First-principles data

Calculations on V$_{2}$TaGe$_{2}$ (P4/mbm) (uniaxially strained by +1% along [100]) with PBEsol+DMFT yield a max. long-lived d moment (PM state) of 0.252 μB, an instantaneous d-shell moment (maximum over sites) of 1.871 μB and a quasiparticle mass enhancement factor m*/m$_{b}$ of 1.251. Calculations on Zn$_{4}$Mg$_{2}$Se$_{5}$Te (Cm) (biaxially strained by +2% in the (100) plane, cell otherwise fixed) with DFT (PBEsol) yield an effective mass of electrons of 0.11 m₀. Calculations on Ag$_{15}$P$_{4}$S$_{16}$Cl$_{3}$ (I$\bar{4}$3d) ((110) plane strained biaxially by -1.5%) with AK13 yield a computed band-gap energy of 2.63 eV. With r2SCAN meta-GGA, we obtain for BiIn$_{2}$IrO$_{8}$ (Cmmm) a volume of 12.8 A^3/atom. Calculations on Pt$_{3}$Hf$_{2}$Si$_{4}$ (P$\bar{3}$m1) with PET-OMat-S (machine-learned potential) (remark: without LO-TO splitting) yield an ω$_{max}$(Γ) of 319 cm-1. With DFT-LDA, we obtain for Cu$_{2}$SrBaS$_{2}$F$_{2}$ (P4mm) a ΔH$_{f}$ of -2.27 eV/atom. Calculations on Pt$_{9}$MnTa$_{2}$ (P4/mmm) (same cell size and shape as Zr$_{2}$MnPt$_{9}$) with r2SCAN meta-GGA yield a second-order elastic constant C$_{13}$ of 167.6 GPa, a second-order elastic constant C$_{33}$ of 323.4 GPa, a second-order elastic constant C$_{44}$ of 118.0 GPa, a largest single-site spin moment (m$_{max}$) of 4.434 μB, a Voigt-Reuss-Hill Poisson ratio ν$_{VRH}$ of 0.299 and a v$_{L}$ (polycrystal) of 4.372 km/s. With HSE06 hybrid DFT, we obtain for CdAg$_{4}$Sc$_{5}$ (P4/mmm) a ΔH$_{f}$ of -0.30 eV/atom. Calculations on CdAgCuSiSe$_{2}$Te$_{2}$ (P1) (same cell size and shape as CuAgCdGeSe$_{2}$Te$_{2}$) with r2SCAN meta-GGA yield a computed smallest valence-to-conduction band gap at the same k-point of 0.564 eV. With PBEsol+D3(BJ), we obtain for Al$_{3}$Ag$_{4}$MgCa$_{2}$ (P$\bar{4}$m2) (remark: doubtful: it includes the strain energy of another functional's geometry) a ΔH$_{f}$ of -0.21 eV/atom. Calculations on Hf$_{3}$GeO$_{8}$ (I$\bar{4}$2m) with SevenNet-l3i5+D3(BJ) (machine-learned potential) yield a volume of 10.8 A^3/atom. Calculations on C$_{4}$H$_{7}$BrINTe$_{2}$ (Cc) with HSE06 hybrid DFT yield a density of 2.987 g/cm³, a ⟨d$_{NN}$⟩ of 1.472 Å, a lattice constant a of 18.56 Å, a unit-cell parameter b of 6.529 Å, a unit-cell edge length c of 13.31 Å and a β (conventional cell) of 132.9 degrees.